First-principles data

When the recoil ejection of Si from the surface of Si₃N₄ (β phase) (101̄0), bare prior to replacing 2 N with 3 O (3.0 per square nanometre) (Si kicked along the outward surface normal with 21.42 eV, bonded by 2 Si-N and 2 Si-O bonds, 0.88 Å beneath the topmost atom, 1.32 nm² supercell, T = 0 K, single trajectory) is calculated with r²SCAN molecular dynamics, the kinetic energy of the Si along the normal (at 41.48 fs) is 4.06 eV, the kinetic energy of the Si along the normal (at 52.23 fs) is 2.65 eV, the kinetic energy of the Si along the normal (at 64.78 fs) is 1.82 eV, the kinetic energy of the Si along the normal (at 81.27 fs) is 1.26 eV and the kinetic energy of the Si along the normal (at 99.15 fs) is 1.03 eV.

We ran r²SCAN molecular dynamics on the recoil ejection of Si from the surface of H/Si₀.₅Ge₀.₅(100)-(2×1) at a coverage of 1 H per dimer atom (kick along the outward normal to the Si atom, which has 3 Si-Ge and 1 Si-Si bonds to the surface and lies 2.69 Å below the highest atom, 1.22 nm² cell at 0 K, one trajectory after a recoil of 11.6 eV) and found that its kinetic energy of the Si along the normal (at 56.05 fs) is 2.91 eV, its kinetic energy of the Si along the normal (at 68.57 fs) is 2.09 eV, its kinetic energy of the Si along the normal (at 81.77 fs) is 1.54 eV, its kinetic energy of the Si along the normal (at 99.37 fs) is 1.03 eV, its kinetic energy of the Si along the normal (at 119.17 fs) is 0.67 eV and its kinetic energy of the Si along the normal (at 145.57 fs) is 0.43 eV.